Calculated properties

An O atom (bonded to 2 In and 1 Zn; 3.25 Å from the defect) at interstitial H (charge -1; as a hydroxyl; nearest metals Zn at 2.4 Å, Zn at 2.4 Å, Ga at 2.8 Å, In at 2.9 Å and Ga at 3.0 Å) in a-In–Ga–Zn–O with cation ratio In:Ga:Zn = 2:1:1 was studied in DFT (r2SCAN) (remark: such values missed their lab check; a learned potential made the glass; it may ionize in a larger cell; metals trap two of the electrons, and in HSE06 such forms are almost never as stable as charge +1), where its C_Q (e²qQ/h) of ¹⁷O equals 4.93 MHz and its η_Q equals 0.35. The reaction O-H* + Sn(NMe2)4 → O-Sn(NMe2)3* + HNMe2 (first ligand exchange) on hydroxylated monoclinic HfO2(-111), with 2.3 terminal OH and 2.3 bridging OH per nm² (1.31 nm² cell) was studied in HSE06-D3(BJ)//r2SCAN+rVV10 (remark: r2SCAN+rVV10 missed its lab check on barriers; the path ends above the lowest product, and the step's own rise may be far lower), where its maximum uphill energy along the full pathway through desorption, from any state to any later one equals 0.65 eV. Within RPBE//rev-vdW-DF2, the reaction (Cp)* → cyclo[CCHCHCHCH]* + H* on Ni-terminated δ-Ni2Si(100) (axes b < a < c) precovered with 15.3 Si per nm² (1.05 nm² cell) (remark: the barrier may be too high, as the path starts above the reactants' lowest state) is found to have a transition-state energy relative to the separately adsorbed products of 1.47 eV and a ΔΔE_TS (covered − clean, each vs. gas phase) of 0.86 eV. Within PBEsol ΔSCF on r2SCAN+rVV10 geometries, a Hf atom (in a molecule with no bond to the surface; bonded to 3 N and 5 C) of intact adsorbed HfCp(NMe2)3 on bare MgO(100) (coverage 0.71 per nm²) (remark: not checked against measurements; less sure for a transition metal in a compound) is found to have a Hf 4f7/2 XPS chemical shift relative to hafnium bonded to 3 N and 5 C in gaseous cyclopentadienyl tris(dimethylamino)hafnium of 0.38 eV. Within HSE06 on r2SCAN geometries, Zn interstitial at the Al-core 30° Shockley partial dislocation in cubic AlSb (F-43m, #216) (Burgers vector 1/6⟨112⟩, line along ⟨110⟩, glide plane (111), core structure: glide set, with its core atoms paired along the line, one defect per 17.5 Å of line) (remark: not checked against measurements) is found to have an equilibrium charge state q at the dislocation core for E_F = E_VBM + E_g/2 of 0.00 e, a ground-state charge of the defect in bulk material away from the dislocation, E_F at the middle of the band gap of 0.00 e, a (+2/0) transition level above the bulk valence band maximum for the defect at the dislocation core of 0.81 eV, a Fermi level above the bulk VBM at which the defect in the bulk changes between charge states +2 and +1 of 0.38 eV and a Fermi level above the bulk VBM at which the defect in the bulk changes between charge states +1 and 0 of 0.61 eV. HF + Zn(OH)(SeH)(H2O)2 → ZnF(OH)(H2O)2 + SeH2 (in water) (un-ionized molecules at 1 M in pure water, without explicit solvation) was studied in DLPNO-CCSD(T)/CBS//B3LYP-D4 plus ωB97M-V/SMD solvation (remark: checked against only a few measurements; the continuum hydrates HF too weakly), where its Δ_rG(25 °C) equals 12.4 kJ/mol. Within r2SCAN molecular dynamics, the recoil ejection of Sr from the surface of bare tetragonal SrTiO3(001), TiO2-ended (individual trajectory of strontium recoiling perpendicularly outward from 1.85 Å below the slab's highest atom, initial kinetic energy 21.69 eV, 12 Sr–O bonds to the surface, 0 K, 1.21 nm² cell) is found to have a magnetic moment from the spin density inside the Sr's atomic spheres at a simulation time of 139.5 fs of 0.09 μ_B, a magnetic moment from the spin density inside the Sr's atomic spheres at a simulation time of 160.5 fs of 0.10 μ_B and a magnetic moment from the spin density inside the Sr's atomic spheres at a simulation time of 184.5 fs of 0.08 μ_B. Within rev-vdW-DF2, an ordered monolayer of the carboxylic acid C12H24O3 (R-COOH → RCOO* + H*, R = 11-hydroxyundecyl, H* on a surface anion) on clean anatase TiO2(101) surface (3.45 × 10¹⁴ molecules/cm², 2 per cell) (remark: not checked against measurements) is found to have an average reaction energy per adsorbate (uncoated surface and gas as reference, negative = favourable) of -2.16 eV and a SAM formation energy per area vs the unfunctionalized surface and gas-phase precursor (favorable when negative) of -7.4 eV/nm². A surface O atom (bonded to 3 La, and to C of the adsorbate; 0.4 Å above the adsorbate-free surface's top heavy atom) beside intact adsorbed acetylacetone (enol) on La2O3(0001) (hexagonal phase, clean surface) (surface coverage 0.83 nm⁻²) was studied in r2SCAN ΔSCF on r2SCAN+rVV10 geometries (remark: its lab check passed, but had no case like this; the substrate's O line converged slowly; at best metastable, as a reacted form is lower), where its O 1s initial-state shift vs. the substrate line equals 1.27 eV. interstitial C at the Σ9 (221)[1-10] symmetric tilt grain boundary in fluorite CoSi2 (one solute atom per 1.27 nm²) was studied in DFT (r2SCAN) (remark: not checked against measurements; it's nearly two separate defects in one place; on the faces it's nearly two separate defects), where its Rice-Wang embrittlement energy per solute atom, signed negative for embrittlers and positive for cohesion enhancers, solute at its lowest-energy site on either fracture surface equals -1.30 eV, its segregation-induced change in ideal work of fracture per unit area, solute at its most stable site on either fracture surface equals -0.16 J m-2 and its free-surface segregation energy from its most stable form, which pushes one Co off its site into an interstice, in bulk CoSi2 (negative if bound) (solute at its most stable site on either fracture surface) equals -1.76 eV. Within r2SCAN ΔSCF on r2SCAN+rVV10 geometries, an N atom (bonded to 2 C and Si, and to Ta of the surface; one of 2 alike) of intact adsorbed SiMe2(NMe2)2 on bare Ta(110) surface (surface coverage 0.81 nm⁻²) (remark: not checked against measurements; at best metastable, as a reacted form is lower) is found to have an E_B(N 1s) + Φ(adsorbate-free surface) − E_B(N 1s, N bonded to 2 C and Si in SiMe2(NMe2)2 gas) of 1.22 eV, an initial-state part of the N 1s shift (relative to N bonded to 2 C and Si in gaseous SiMe2(NMe2)2, after adding the adsorbate-free surface's work function) of 3.56 eV and a final-state (screening) part of the N 1s shift (relative to N bonded to 2 C and Si in gaseous SiMe2(NMe2)2, after adding the adsorbate-free surface's work function) of -2.34 eV. CH3NCH adsorbed on the Al-terminated NiAl(100) surface was studied in r2SCAN+rVV10//rev-vdW-DF2 (remark: the same calculation in rev-vdW-DF2 missed its lab check), where its formation energy w.r.t. CH4(g) + NH3(g) + H2(g) equals 0.88 eV. Within transition-state theory on r2SCAN+rVV10, the reaction Ge-H* + MgCp2 → Ge-Mg(C5H5)* + CpH (ligand exchange on a hydrogen-ended surface) on H-passivated Ge(100)-(2×1), each dimer atom bonded to one H (1.28 nm² slab cell) (remark: not checked against measurements) is found to have a log k (base 10, s⁻¹) referenced to the adsorbed state, T = 100 °C of -0.5, a log k (base 10, s⁻¹) referenced to the adsorbed state, T = 200 °C of 2.4, a log k (base 10, s⁻¹) referenced to the adsorbed state, T = 300 °C of 4.2 and a log k (base 10, s⁻¹) referenced to the adsorbed state, T = 400 °C of 5.5. Within harmonic transition-state theory on RPBE//rev-vdW-DF2, CH3CH2I(a) → CH3CHI(a) + H(a) on Ru(0001) precovered with 1.3 hexafluoroacetylacetonato ligands/nm² (1.59 nm² cell, hfac: hexafluoroacetylacetonate) (remark: any barrier to entering the layer is left out; only an estimate, as no saddle converged; further bonds break past the saddle) is found to have a log10 of the reactive uptake coefficient at 300 °C, excluding site blocking by the layer of -6.8. Ge on Al's site next to Zn on Al's site in wurtzite AlN (P63mc) (charge +1, spin 1/2, about C1 symmetry, nucleus: N with 3 Al at 1.84 to 1.89 Å and 1 Zn at 1.96 Å, 3.29 Å from the atom with the most spin) was studied in r2SCAN on HSE06 geometries, where its ¹⁴N NQCC equals 1.07 MHz and its spin-up minus spin-down electron count in the atom's Voronoi cell equals 0.067 electrons. An O atom (bonded to 1 In and 3 Zn; 2.90 Å from the defect) at an O vacancy holding one H (charge +1; as H on metal; the missing O was bonded to 1 In and 3 Zn; nearest metals Zn at 2.0 Å, Zn at 2.1 Å, In at 2.4 Å, Zn at 2.8 Å and Zn at 3.4 Å) in amorphous InZnO_x (In/Zn = 1/3) was studied in DFT (r2SCAN) (remark: not checked against measurements; a learned potential made the glass; without the cell's charged background, about 0.2 eV higher per unit of positive charge; with the core hole its sign may differ), where its initial-state oxygen 1s core-electron binding energy minus its mean value in the film without defects equals -0.06 eV and its change in the atom's initial-state O 1s binding energy on introducing the defect equals -0.06 eV. The Al-Be pair (Al_Si–Be_Si) in 4H-SiC (4H polytype, charge -1, spin 1, on the hexagonal site of Si and the hexagonal site of Si, about C1 symmetry, nucleus: C with 3 Si at 1.86 to 1.88 Å and 1 Be at 1.90 Å, 3.2 Å from the atom with the most spin) was studied in r2SCAN on HSE06 geometries (remark: the ground state is unsure; in a test radical the isotropic part was over 25% off the all-electron value), where its isotropic ¹³C hyperfine coupling constant equals 31.9 MHz and its axial component b of the carbon-13 hyperfine tensor (A∥ = a + 2b) equals 10.8 MHz. The etch step (*Si)2(*SiH)CH + H2O2(g) → (*Si)(*SiH)CH(OH) + *Si(OH) (H2O2 breaking the C-Si back bond; C in place of the reacting Si atom) on Si(100)-(2×1), with one H on each dimer atom (1.18 nm² cell) was studied in r2SCAN+rVV10 (remark: its k-points omit Γ, so the gap may be too wide), where its E_HOMO − E_vac of the slab before reaction equals -5.20 eV, its slab conduction band minimum (CBM) including surface states, relative to vacuum, before reaction equals -3.55 eV, its E_HOMO − E_vac of the slab (after the step, any gaseous product desorbed) equals -5.00 eV and its vacuum-aligned lowest unoccupied level of the product slab, free of gaseous products equals -3.16 eV. Within r2SCAN+rVV10, the reaction O-SnI3* + H2O → O-SnI2(OH)* + HI (co-reactant's ligand exchange; following O-H* + SnI4 → O-SnI3* + HI; the grafted Sn is bonded to one O and one OH of the surface) on hydroxylated bixbyite In2O3(111), with 3.4 bridging OH per nm² (1.78 nm² cell) is found to have a new Sn-O bond length in the product of 2.00 Å. The band of the up-and-down vibration of H bonded to three Rh (one mode per cell) at the reacting site before the step Cl* + H* → HCl (earlier: HCl dissociates at a bond to H) on pristine Rh(111) (lateral cell size 1.0 nm²) was studied in DFT (PBEsol) (remark: not checked against measurements), where its IR intensity per cell with the field normal to the surface equals 0.1 km/mol. Within r2SCAN+rVV10//rev-vdW-DF2, HCHO(ads) → HCO(ads) + H(ads) on Mo(110) at a CH2CHCH2 precoverage of 2.7 nm⁻² (simulation cell of 1.12 nm² in the surface plane) (remark: not checked against measurements) is found to have a ΔE_r (each adsorbed species calculated separately) of -0.69 eV. the gas-phase reaction HfCp2Cl2 + SiH(OSiH3)3 → HfHCpCl2 + Si(OSiH3)3(cyclo[CHCHCHCHCH]) (second reactant: a molecular model of a hydride; surface modeled: silica) was studied in r2SCAN-D4//ωB97X-D3(BJ) (remark: not checked against measurements), where its 298 K reaction enthalpy equals 131.6 kJ/mol. An O atom (neighbours Zn at 1.95 Å (which has 3 O), Zn at 1.96 Å (4 O), Zn at 1.98 Å (5 O), Zn at 1.99 Å (4 O); 2.65 Å from the defect) at an O vacancy (charge 0; the missing O was bonded to 1 Ga and 3 Zn; nearest metals Zn at 1.4 Å, Ga at 1.7 Å, Zn at 1.9 Å, Zn at 2.4 Å and Zn at 3.4 Å) in amorphous GaZnO_x (Ga/Zn = 1/2) was studied in HSE06 on r2SCAN geometries (remark: such values missed their lab check; a learned potential made the glass), where its C_Q (e²qQ/h) of ¹⁷O equals -2.56 MHz and its η_Q equals 0.35. Within DFT (r2SCAN), a free-standing 0.47 nm thick (112) film of Al3Hf (I4/mmm) (D022 structure, 2 atomic layers, 300 K, current along [11-1]) (remark: not checked against measurements) is found to have a Sharvin conductance per unit width of 2.19 G₀/nm, an area-specific ballistic conductance G_bal/A of 0.361 ×10¹⁵ S/m², an area-normalized ballistic conductance relative to bulk of 0.744 and a fraction of bulk conductivity at the same constant scattering time of 0.678.